Simulation summary

* CH3 adsorbed on Al-terminated RuAl(100) precovered with 6.5 CH3 per nm², 1.07 nm² cell: rev-vdW-DF2 (remark: the layer rearranges into a higher form than its reference, and a lower one may exist) q_ads (Bader) -0.73 e, adsorption-induced work function change 0.13 eV, highest unscaled harmonic adsorbate frequency ω_max 3002 cm-1
* amorphous In-Ga oxide (In:Ga = 3:1), O atom (bonded to 1 In and 2 Ga; 2.69 Å from the defect) at an O vacancy (charge 0; the missing O was bonded to 3 In and 1 Ga; nearest metals In at 1.8 Å, In at 2.0 Å, Ga at 2.1 Å, In at 2.7 Å and Ga at 3.7 Å): HSE06 on r2SCAN geometries (remark: such values missed their lab check; a learned potential made the glass; it may ionize in a larger cell) ¹⁷O quadrupole coupling constant (C_Q) 5.45 MHz
* N2H4 adsorbed on Ru(0001) precovered with 1.3 dmbd per nm², 1.59 nm² cell, dmbd: 2,3-dimethylbutadiene: RPBE//rev-vdW-DF2 (remark: the same calculation in rev-vdW-DF2 missed its lab check on clean surfaces; the clean surface's cell may differ in width) adsorption energy penalty vs. the clean surface (positive = weaker binding) 0.27 eV
* macedonite (PTO), Se_O defect, on the 1b site with 1 Ti neighbours at a mean 1.76 Å: DD-RSH-CAM nearest-neighbour Se–O distance, charge state +6 1.69 angstrom, selenium displacement from the lattice site in the +6 charge state 1.93 angstrom, nearest-neighbour Se–Ti distance, charge state +1 2.47 angstrom, selenium displacement from the lattice site in the +1 charge state 0.03 angstrom, nearest-neighbour Se–Ti distance, charge state 0 2.38 angstrom, selenium displacement from the lattice site in the 0 charge state 0.02 angstrom
* reaction W(CH3)6* + H* → W(CH3)5* + CH4* on Si-terminated tetragonal WSi2(112) precovered with 7.2 H per nm², 1.24 nm² cell: harmonic transition-state theory on rev-vdW-DF2 (remark: this method missed its lab check on clean surfaces' barriers; the layer rearranges into a higher form than its reference, and a lower one may exist; may be too fast, as any rise to the separated fragments isn't counted) log10 of the forward rate coefficient in s⁻¹ per surface site at 200 °C, for unit coverages of the reactants 7.7, log10 of the forward rate coefficient in s⁻¹ per surface site at 300 °C, for unit coverages of the reactants 8.5, log10 of the forward rate coefficient in s⁻¹ per surface site at 400 °C, for unit coverages of the reactants 9.1
* fcc Rh Σ3(112)[1-10] symmetrical tilt grain boundary with Ag solute, one solute atom per 0.71 nm²: r2SCAN (remark: this method missed its lab check) lowest segregation energy, referenced to a substitutional site in bulk Rh (negative values favour segregation) -0.38 eV
* the reactant complex of the gas-phase addition MoO2(acac)2 + BCl3 → MoO(BCl2O)(acac)2Cl, singlet; acac: acetylacetonate: ωB97X-V boron–chlorine distance for the bond that the reaction cleaves 1.85 angstrom, B-Cl Mayer bond order (bond broken by the reaction) 1.08, Mo-Cl bond distance (bond that forms during the reaction) 3.87 angstrom, Mayer bond order for the molybdenum–chlorine bond established in the course of the reaction 0.04, B-O bond distance (bond that forms during the reaction) 1.51 angstrom, Mayer bond order for the boron–oxygen bond established in the course of the reaction 0.77
* Ga2O3 in the amorphous state, O atom (bonded to 3 Ga; to 4 Ga without the defect; 2.32 Å from the defect) at an O vacancy (charge 0; the missing O was bonded to 3 Ga; nearest metals Ga at 1.7 Å, Ga at 1.7 Å, Ga at 2.1 Å, Ga at 3.1 Å and Ga at 3.2 Å): LAK on r2SCAN geometries (remark: such values missed their lab check; a learned potential made the glass) ¹⁷O quadrupole coupling constant (C_Q) 4.11 MHz
* hexagonal lanthana, (V_O + Zr_La) complex, charge +2, spin 1/2, on the O site with 4 La at a mean 2.39 Å, about C3v symmetry, nucleus: La with 7 O at 2.37 to 2.72 Å, 3.92 Å from the atom with the most spin, mean of 3 alike: HSE06 (remark: hardly checked against measurements for such a metal; the orbital term is left out, and may be large; the isotropic part lacks core polarization) isotropic hyperfine constant a_iso of ¹³⁹La 17.6 MHz, anisotropic ¹³⁹La hyperfine coupling constant b (A∥ = a + 2b) 0.33 MHz
* amorphous indium-zinc oxide (1:5 In:Zn), O atom (bonded to 4 Zn; 2.88 Å from the defect) at two interstitial H from a split H2 (charge 0; as one H on metal and a hydroxyl; the metals nearest to either H are Zn at 1.6 Å, Zn at 2.4 Å, Zn at 2.5 Å, In at 2.6 Å and In at 2.7 Å): HSE06 on r2SCAN geometries (remark: such values missed their lab check; a learned potential made the glass; includes a lasting rearrangement of the glass) ¹⁷O quadrupole coupling constant (C_Q) -1.51 MHz
* amorphous gallium-zinc oxide (1:5 Ga:Zn), Zn atom (bonded to 4 O; 3.06 Å from the defect) at an O vacancy holding two H (charge +2; as one H on metal and a hydroxyl; the missing O was bonded to 4 Zn; nearest metals Zn at 1.9 Å, Zn at 1.9 Å, Zn at 2.3 Å, Zn at 2.9 Å and Zn at 3.1 Å): HSE06 on r2SCAN geometries (remark: such values missed their lab check; a learned potential made the glass) ⁶⁷Zn C_Q 18.7 MHz
* monoclinic ZrO2 [P21/c], Ti on Zr's site, charge -1, spin 1/2, about C1 symmetry, nucleus: Zr with 7 O at 2.06 to 2.29 Å, 3.43 Å from the atom with the most spin: r2SCAN on HSE06 geometries (remark: not checked against measurements) quadrupole interaction constant eQV_zz/h for zirconium-91 -20.0 MHz